* thermal ALD of Rh on Rh(211) using Rh(acac)(CO)2 and NH3, doses: 10 Pa for 2 s then 100 Pa for 10 s, with 5 s purges, acac: acetylacetonate: a mean-field microkinetic model on optB88-vdW//rev-vdW-DF2 (worse than guessing on published processes) (remark: this model missed its lab check; every site acts as a step edge in the model; the precursor already loosens a ligand as it lands; the model has no sink for the precursor's carbon, so any that stays limits growth; saturation is unsure, as dense layers rebuild the surface; self-limited growth) net Rh loading per cycle at T = 400 °C 3.6 atoms/nm²